DFT results

## Al3Cu (space group C2/m)
PBEsol results
a-axis length: 9.002 Å
unit cell dimension b: 2.806 Å
lattice constant c: 4.789 Å
volumetric mass density: 4.045 g/cc
mean nearest-neighbour (NN) spacing: 2.659 Å
interaxial angle β in the conventional cell: 101.3 degrees

## KH (space group Fm-3m)
PBEsol results
a-axis length: 5.604 Å
volumetric mass density: 1.514 g/cc
mean nearest-neighbour (NN) spacing: 2.802 Å
average distance between K and its 6 nearest neighbours: 2.802 Å
measured: a = 5.71 Å (rock salt), density = 1.4 g/cm³